First-principles data

binary-encounter-Bethe (BEB) theory on G0W0 levels//ωB97X-D3(BJ) gives gaseous Se(NH2) (name: amidoselenium) (remark: not checked against measurements) a rate coefficient for ionization by electron impact (Maxwell–Boltzmann distribution, k_BT_e = 2 eV) of 5.1e-16 m³/s, a rate coefficient for ionization by electron impact (Maxwell–Boltzmann distribution, k_BT_e = 3 eV) of 3.1e-15 m³/s, a rate coefficient for ionization by electron impact (Maxwell–Boltzmann distribution, k_BT_e = 5 eV) of 1.6e-14 m³/s and a rate coefficient for ionization by electron impact (Maxwell–Boltzmann distribution, k_BT_e = 10 eV) of 6.5e-14 m³/s. harmonic transition-state theory on rev-vdW-DF2 gives the bond-breaking step HCOOH* → HCOO* + hydrogen adatom on molybdenum (110) with a preadsorbed (CH3)3CN density of 1.7 nm⁻² (surface cell area 1.75 nm²) (remark: this method missed its lab check on clean surfaces' barriers; further bonds break past the saddle) a log10 of the forward rate constant in s⁻¹ at 200 °C of 10.2, a log10 of the forward rate constant in s⁻¹ at 300 °C of 10.7, a log10 of the forward rate constant in s⁻¹ at 400 °C of 11.1 and a log10 of the reverse reaction rate per site in s⁻¹ at unit coverages and 300 °C of -1.4. rev-vdW-DF2 gives the band of the Si-O stretch of OH bonded to Si (mixed with the bend of OH bonded to Si; motion of the slab's own bonds; the lower in wavenumber of 2 such; one mode per cell) at the reacting site after the step O-H* + Hf(MeCp)2Me(OMe) → O-Hf(MeCp)Me(OMe)* + MeCpH on α-cristobalite SiO2(101) with 4.9 single silanols per nm² (1.6 nm² cell) (remark: not checked against measurements; the product may have lower forms) an integrated IR absorption intensity per cell, polarised along the surface normal of 63 km/mol. r2SCAN with semicore states predicts that an O atom (bonded to 3 In and 1 Ga at 1.85 to 2.54 Å) in amorphous In-Ga oxide (In:Ga = 2:1) (defect-free, quenched sample 7) (remark: such values missed their lab check; a learned potential made the glass) has a ¹⁷O quadrupole coupling constant (C_Q) of 3.55 MHz. TASK on r2SCAN geometries predicts that GaP (F-43m) with Sn on 1.56% of the Ga sites (3.9×10²⁰ cm⁻³) (periodic array of neutral dopants, at the undoped r2SCAN lattice, no spin-orbit coupling) (remark: not checked against measurements; its carriers are neither clearly free nor bound) has a CB velocity ratio (doped/undoped, corrected for zone folding, at the EF expected for 1 e⁻ per dopant) of 0.89, a spectral weight of the unfolded conduction band at the level corresponding to one electron per dopant of 65 %, a Sn contribution to the conduction band at the energy reached by filling it with one electron per dopant of 12 % and a host CB weight on the substitution site before doping (at EF for one electron per dopant) of 0.9 %. HSE06 on r2SCAN geometries predicts that a Zn atom (bonded to 4 O; 3.46 Å from the defect) at interstitial H (charge -1; as a hydroxyl; nearest metals Ga at 2.4 Å, Zn at 2.7 Å, Ga at 2.7 Å, Ga at 3.0 Å and Zn at 3.1 Å) in amorphous ternary oxide containing gallium and zinc in a mole ratio of 2 to 1 (remark: such values missed their lab check; a learned potential made the glass; metals trap two of the electrons) has a ⁶⁷Zn NMR quadrupolar coupling parameter C_Q of 23.9 MHz. PBEsol ΔSCF on r2SCAN geometries predicts that an O atom (bonded to 5 Al at 1.97 to 2.13 Å; 4.7 Å into the amorphous Al2O3 from the electrode's outer plane) in a stack of Al2O3 (amorphous) between the (111) faces of two platinum electrodes (remark: atoms' shifts narrowly missed their lab check; one small model of the interface; the oxide's binding energies are probably too high) has a Fermi-level-referenced O 1s binding energy (calibrated with one measured line) of 530.95 eV. r2SCAN predicts that boron at an interstitial site (B_i) in molybdenum mononitride (MoN) (space group #62) (another low-energy site, B takes the site of one N and kicks it out, B with 6 Mo neighbors and 0.07 Å from the nearest ideal N site, host N off-lattice) (remark: rough, from a coarse k-mesh) has a defect relaxation volume of 12.4 Å3. BEEF-vdW on rev-vdW-DF2 geometries gives an ordered monolayer of the carboxylic acid C11H5F17O2 (R-COOH → RCOO* + ½ H2, R = 1H,1H,2H,2H-perfluorodecyl) on bare Al(111) (2.42 molecules per nm², 1 per cell) (remark: not checked against measurements; a thicker slab binds a little more weakly) an energy of reaction per attached molecule starting from the unfunctionalised substrate and the gas (negative if downhill) of -2.43 eV. RPBE on rescaled r2SCAN geometries predicts that an isolated [2-1-10] nanowire with a diameter of 1.18 nm, made of niobium disilicide (NbSi2) (space group #180) (36 atoms per unit cell, composition Nb12Si24, T = 300 K, transport along the wire axis) (remark: not checked against measurements; partly reconstructed from the ideal cut; functionals differ widely on its moments; its moments gain little, and may vanish with more k-points) has a G_ball of 2.21 G₀, a ballistic Landauer conductance per cross-sectional area G/A of 0.154 ×10¹⁵ S/m², a ratio of ballistic conductance per cross-sectional area to that of the bulk of 0.435, a conductivity ratio σ/σ_bulk assuming equal, constant relaxation times of 0.183 and a relative contribution of the majority spin channel to the total ballistic conductance of 57 %. HSE06 (relaxed in HSE06) + transition-state theory with r2SCAN prefactors gives H at an interstitial site in amorphous In-Si oxide (In:Si = 5:1 at. ratio) (sample #4, 155 atoms) (remark: a learned potential made the glass; the activation energy is too high, to judge by measurements on In-Ga-Zn oxides) an Ea of defect diffusion in charge state +1, 100–400 °C of 1.36 eV and a log₁₀(D₀ / cm² s⁻¹) for charge state +1, 100–400 °C of -1.1. collision-limit rate theory on CCSD(T)//ωB97X-D3(BJ) gives the gas-phase ligand exchange CuI + Al(CH3)2Cl → CuCl + Al(CH3)2I (remark: not checked against measurements; no saddle was found, and the real rate may be far lower; the pair may be trapped as a complex) an upper-bound log₁₀[k∞(100 °C)/(cm³ molec⁻¹ s⁻¹)] of -17.0, an upper-bound log₁₀[k∞(200 °C)/(cm³ molec⁻¹ s⁻¹)] of -15.4, an upper-bound log₁₀[k∞(300 °C)/(cm³ molec⁻¹ s⁻¹)] of -14.3 and an upper-bound log₁₀[k∞(400 °C)/(cm³ molec⁻¹ s⁻¹)] of -13.6. HSE06 gives the arsenic-fluorine pair (As_Ge–F_O) in argutite (germanium(IV) oxide) (charge +1, spin 1/2, about Cs symmetry, nucleus: O with 1 As at 1.78 Å and 2 Ge at 1.93 to 1.95 Å, 1.78 Å from the atom with the most spin) (remark: this charge is never the stable one) a smallest-magnitude principal value of the ¹⁷O hyperfine tensor of -16.8 MHz, a ¹⁷O principal hyperfine coupling constant (middle by magnitude) of -17.3 MHz, a ¹⁷O HFC principal value Aii (greatest in magnitude) of -33.6 MHz and a core correction A1c to the ¹⁷O Fermi-contact hyperfine coupling of 3.59 MHz. ωB97M-V//r2SCAN+rVV10 predicts that the reaction Ag* + CO(g) → Ag(CO)* at a top Ag atom (originally bonded to 4 Cl) on (100)-oriented AgCl surface (1.81 nm² surface cell) (remark: not checked against measurements; the whole slab distorted, so it may not be the real surface) has a reaction energy of ligand uptake of -0.30 eV. r2SCAN ΔSCF on r2SCAN+rVV10 geometries gives an O atom (bonded to C) of intact adsorbed CO on bare β-Si3N4(10-10) (coverage 0.76 per nm²) (remark: not checked against measurements; a bond of the surface opens; less sure, as electrons probably drifted into a level that the hole pulls down) an EB(O 1s) − EB(O 1s, O bonded to C in CO gas) of -5.53 eV and a final-state effect on the O 1s core-electron binding energy shift from O bonded to C in gaseous CO of -3.47 eV. HSEsol gives Al on Si's site next to P on Si's site in Si2N2O (space group Cmc21) (in its lowest form at each charge) (remark: the pair may not be bound; not checked against measurements) a relaxation volume for q = -2, EF at the VBM of 16.3 Å3, a relaxation volume in charge state -2 with the Fermi level at the conduction band minimum of -2.6 Å3, a ∂E^f/∂ε_biax, (001) plane, tensile ε > 0, q = -2, EF = VBM of -286 meV/% and a dE_f/dε (uniaxial stress ∥ [100], tensile ε > 0, q = -2, EF = E_VBM) of -89 meV/%. DD-PBE0 on HSE06 geometries predicts that Sc on Hf's site in HfZrO4 (space group Pc) (polar orthorhombic phase, Hf and Zr in alternate (001) planes, charge 0, spin 1/2, about C1 symmetry, nucleus: Hf with 7 O at 2.03 to 2.25 Å, 2.25 Å from the atom with the most spin) (remark: a lower, rearranged state exists; the isotropic part lacks core polarization) has an isotropic hyperfine coupling constant of ¹⁷⁷Hf of -14.7 MHz and a ¹⁷⁷Hf dipolar HFC A_dip (A∥ = A_iso + 2A_dip) of -0.66 MHz. r2SCAN gives the F dopant at the O site of amorphous Ga-Zn-O with cation ratio Ga:Zn = 5:1 (O site originally coordinated by two Ga (1.81, 1.92 Å) and one Zn (2.02 Å), Fermi level at the CBM, referenced to ½F2 and ½O2) (remark: a learned potential made the glass; not checked against measurements; one site in one model) a formation energy in charge state +1 of -0.58 eV. r2SCAN predicts that an O vacancy with added 2 F near the interface of SiO2 on the polar faces of 4H-SiC (0.7 Å into the amorphous SiO2 from interface 2, the C face, (000-1), of 4H-SiC against SiO2) (remark: one site in one model; a metastable level in HSE06; its depth differs with its charge; the same calculation in HSE06 missed its lab check) has a defect level (0/-1) above EV of 4H-SiC of 2.04 eV and a defect level (-1/-2) above EV of 4H-SiC of 2.09 eV. rev-vdW-DF2 gives the reaction Ti(cyclo[CCHCHCHCH])(CH3)2(Cp)* → Ti(CH3)2(Cp)* + cyclo[CCHCHCHCH]* on Si-terminated TiSi(210) (axes b < c < a) (remark: this method missed its lab check; an adsorbate's ring lies on the surface, and has nearly left its metal) an activation energy (Ea) relative to the adsorbed reactant state of 0.90 eV. DD-PBE0 gives missing oxygen atom in amorphous Sn-Zn oxide with an Sn-to-Zn atomic ratio of 2:1 (remark: a learned potential made the glass; leaves out levels buried in the valence band; some of its traps are shallow in r2SCAN, and may ionise in a larger cell) a std. dev. over sites of the occupied defect KS level, charge 0 of 0.48 eV. RPBE ΔSCF on r2SCAN+rVV10 geometries gives a surface Cu atom (bonded to 9 Cu, and to Sn of the adsorbate; level with the adsorbate-free surface's top heavy atom; one of 2 alike) beside intact adsorbed Sn(NMe2)4 on bare Cu(111) surface (surface coverage 0.67 nm⁻²) (remark: its lab check passed, but had no case like this; partly dissociated, with a bond stretched by over 18%; at best metastable, as a reacted form is lower) a Cu 2p3/2 core-level binding energy relative to EF (calibrated against one experimental peak) of 932.78 eV and an EB(Cu 2p3/2) − EB(substrate Cu 2p3/2) of -0.03 eV. HSE06 predicts that the calcium-iron pair (Ca_Ga–Fe_Ga) in monoclinic gallium sesquioxide (charge +1, spin 3/2, on the Ga site with 6 O at a mean 2.00 Å and the Ga site with 6 O at a mean 2.00 Å, about C1 symmetry, nucleus: O with 1 Fe at 1.87 Å and 2 Ga at 1.89 to 1.93 Å, 1.87 Å from the atom with the most spin) (remark: the ground state is unsure) has an atomic p spin population ρp (PAW sphere) of 0.021 electrons. r2SCAN gives Fd-3m Si with [O_Si] = 1.5×10²¹ cm⁻³ (3.12% of lattice sites) (periodically repeated neutral impurities of C2v symmetry, r2SCAN lattice of the pure host, spin-orbit coupling not included) (remark: not checked against measurements; the host is distorted throughout the cell; other states lie between the host-like edges) a calculated doped-minus-undoped band gap difference using the host-like band edges of 0.182 eV.